## a single W adatom at a close-packed step of W(110)
r²SCAN+rVV10 results
remark: the slab's magnetism may be an artefact
distance to the nearest W atom (at the step's foot): 2.42 Å
Bader charge (at the step's foot): -0.19 e
magnitude of its Hirshfeld spin moment (at the step's foot): 0.00 μB